Formula  Space group  Case  Theory  Surface energy γ [J/m^2]
orthorhombic Ti₃Sn  No. 63  (010) slab, 15.6-Å-thick slab  r²SCAN+D3(BJ)  2.06
trigonal La₃Bi₂Te  No. 164  (112̄0) slab, 6.9-Å-thick slab  PBEsol  0.96